DFT results

| Formula | System | Method | Remark | ¹⁷O NMR quadrupolar coupling parameter C_Q [MHz] |
|---|---|---|---|---|
| InGaZnO₄ in a low-density amorphous state at 4.75 g/cm³ | O atom (bonded to 1 In, 1 Ga and 1 Zn; 3.70 Å from the defect) at interstitial H (charge +1; as a hydroxyl; nearest metals Ga at 2.2 Å, Zn at 2.3 Å, Zn at 2.4 Å, In at 3.1 Å and Ga at 3.1 Å) | HSE06 on r2SCAN geometries | such values missed their lab check; a learned potential made the glass; includes a lasting rearrangement of the glass | 5.73 |